DFT results

1. Dy₁₅O₂₄Sb (R3): DFT (r2SCAN) B0 147 GPa
2. BCo₄Nd (P6/mmm): DFT (r2SCAN) B0 156 GPa
3. Cd₃₁CmPTe₂₃S₈ (Cm): DFT (r2SCAN) B0 43 GPa
4. CsKCa6Si2As2 (R3m): DFT (r2SCAN) B0 21 GPa